| Crystal | Case | Functional | Remark | Result |
|---|---|---|---|---|
| amorphous Si₃N₄ with 4.3×10¹⁴ cm⁻² NH₂ and 4.3×10¹⁴ cm⁻² NH | bis(tert-butylimido)bis(dimethylamido)molybdenum adsorbed on a full inhibitor layer of butanal (bound by butanal → C4H8O*; 0.9 per nm²), A = 1.16 nm² per cell | transition-state theory on r2SCAN+rVV10 | not checked against measurements; crowded by its periodic images; one patch of a glass that a learned potential made; the slab has a lower form; with estimated vibrations | activation energy for molecular desorption from the Arrhenius equation at 250 °C 1.12 eV; log10 of the prefactor of molecular desorption in s⁻¹ at 250 °C 19.7; log10 of the rate constant for non-dissociative desorption in s⁻¹ at 150 °C 6.3; log10 of the rate constant for non-dissociative desorption in s⁻¹ at 250 °C 8.9; log10 of the rate constant for non-dissociative desorption in s⁻¹ at 350 °C 10.6 |
| amorphous HfO₂ surface with an OH density of 6.7 nm⁻² | HfCl4 adsorbed on a full inhibitor layer of (dimethylamino)trimethylsilane (bound by SiMe3(NMe2) + H* → SiC3H9* + C2H7N; 2.5 per nm²), A = 1.19 nm² per cell | transition-state theory on HSE06-D3(BJ)//r2SCAN+rVV10 | not checked against measurements; one patch of a glass that a learned potential made; with estimated vibrations | activation energy for molecular desorption from the Arrhenius equation at 250 °C 1.50 eV; log10 of the rate constant for non-dissociative desorption in s⁻¹ at 150 °C 1.1; log10 of the rate constant for non-dissociative desorption in s⁻¹ at 250 °C 4.5; log10 of the rate constant for non-dissociative desorption in s⁻¹ at 350 °C 6.8 |
| methylated amorphous SiO2 (a model of SiOCH), with 2.8 Si-CH3 and 1.4 OH per nm² | bis(ethylcyclopentadienyl)ruthenium adsorbed on a full inhibitor layer of benzoic acid (bound by PhCOOH + OH* → C7H5O2* + H2O; 0.7 per nm²), 1.45 nm² cell | transition-state theory on ωB97M-V//r2SCAN+rVV10 | not checked against measurements; one patch of a glass that a learned potential made; the slab may have a lower form; with estimated vibrations | activation energy for molecular desorption from the Arrhenius equation at 250 °C 0.80 eV; log10 of the rate constant for non-dissociative desorption in s⁻¹ at 150 °C 8.7; log10 of the rate constant for non-dissociative desorption in s⁻¹ at 250 °C 10.5; log10 of the rate constant for non-dissociative desorption in s⁻¹ at 350 °C 11.8 |
| bare W(110) surface | (cyclopentadienyl)tris(dimethylamido)hafnium adsorbed on a full inhibitor layer of methanesulfonic acid (bound by MeSO3H → CH3SO3* + ½ H2; 6.1 per nm²), A = 1.48 nm² per cell | transition-state theory on optB88-vdW//r2SCAN+rVV10 | not checked against measurements; with estimated vibrations | activation energy for molecular desorption from the Arrhenius equation at 250 °C 0.90 eV; log10 of the rate constant for non-dissociative desorption in s⁻¹ at 150 °C 8.3; log10 of the rate constant for non-dissociative desorption in s⁻¹ at 250 °C 10.4; log10 of the rate constant for non-dissociative desorption in s⁻¹ at 350 °C 11.8 |
| bare Ru(0001) surface | tetrakis(dimethylamido)hafnium adsorbed on a full inhibitor layer of benzotriazole (bound by benzotriazole → C6H5N3*; 1.9 per nm²), less one molecule per cell,, A = 1.57 nm² per cell | transition-state theory on optB88-vdW//r2SCAN+rVV10 | not checked against measurements; with estimated vibrations | activation energy for molecular desorption from the Arrhenius equation at 250 °C 2.17 eV; log10 of the rate constant for non-dissociative desorption in s⁻¹ at 150 °C -2.3; log10 of the rate constant for non-dissociative desorption in s⁻¹ at 250 °C 2.7; log10 of the rate constant for non-dissociative desorption in s⁻¹ at 350 °C 6.0 |
| pristine TiN(100) | Mo(C6H6)2 adsorbed on a full inhibitor layer of butanethiol (bound by BuSH → C4H9S* + ½ H2; 5.6 per nm²), less one molecule per cell,, A = 1.78 nm² per cell | transition-state theory on r2SCAN+rVV10 | not checked against measurements; a structure isn't fully relaxed; the reference layer relaxed to a lower form; with estimated vibrations | activation energy for molecular desorption from the Arrhenius equation at 250 °C 0.49 eV; log10 of the prefactor of molecular desorption in s⁻¹ at 250 °C 16.4; log10 of the rate constant for non-dissociative desorption in s⁻¹ at 150 °C 10.6; log10 of the rate constant for non-dissociative desorption in s⁻¹ at 250 °C 11.7; log10 of the rate constant for non-dissociative desorption in s⁻¹ at 350 °C 12.5 |
| amorphous Ta₂O₅ surface with an OH density of 4.7 nm⁻² | tetrakis(tert-butoxo)hafnium adsorbed, A = 1.27 nm² per cell | transition-state theory on rev-vdW-DF2//r2SCAN+rVV10 | not checked against measurements; crowded by its periodic images; one patch of a glass that a learned potential made; the slab has a lower form | activation energy for molecular desorption from the Arrhenius equation at 250 °C 1.90 eV; log10 of the rate constant for non-dissociative desorption in s⁻¹ at 150 °C -0.7; log10 of the rate constant for non-dissociative desorption in s⁻¹ at 250 °C 3.7; log10 of the rate constant for non-dissociative desorption in s⁻¹ at 350 °C 6.6; log10 of the rate constant for non-dissociative desorption in s⁻¹ at 450 °C 8.7 |
| amorphous Al₂O₃ surface with an OH density of 7.2 nm⁻² | MoOCl4 adsorbed on a full inhibitor layer of aniline (bound by aniline + OH* → C6H6N* + H2O; 4.5 per nm²), less one molecule per cell,, A = 1.11 nm² per cell | transition-state theory on rev-vdW-DF2//r2SCAN+rVV10 | not checked against measurements; one patch of a glass that a learned potential made; the slab has a lower form; with estimated vibrations | activation energy for molecular desorption from the Arrhenius equation at 400 °C 0.87 eV; log10 of the rate constant for non-dissociative desorption in s⁻¹ at 250 °C 9.1; log10 of the rate constant for non-dissociative desorption in s⁻¹ at 400 °C 11.0; log10 of the rate constant for non-dissociative desorption in s⁻¹ at 550 °C 12.1 |
| bare Mo(110) | MoOF4 adsorbed on a full inhibitor layer of butanethiol (bound by BuSH → C4H9S* + ½ H2; 5.9 per nm²), less one molecule per cell,, 1.54 nm² cell | transition-state theory on rev-vdW-DF2//r2SCAN+rVV10 | not checked against measurements; it binds more strongly between the inhibitors; the adsorbed precursor is ionized, so this holds only at about one per cell; with estimated vibrations | activation energy for molecular desorption from the Arrhenius equation at 400 °C 1.08 eV; log10 of the rate constant for non-dissociative desorption in s⁻¹ at 250 °C 5.5; log10 of the rate constant for non-dissociative desorption in s⁻¹ at 400 °C 7.8; log10 of the rate constant for non-dissociative desorption in s⁻¹ at 550 °C 9.3 |